First-principles data

1. Rb2TiTe2Se (Cmc21): r²SCAN+rVV10 total magnetic moment per atom 0.00 μ_B/atom
2. BaLaPd2Sb2 (P-3m1): r²SCAN total magnetic moment per atom 0.00 μ_B/atom
3. La2Ag5Al5 (Pmmm): PBEsol total magnetic moment per atom 0.00 μ_B/atom
4. NbV2 (Fd-3m): r²SCAN total magnetic moment per atom 0.00 μ_B/atom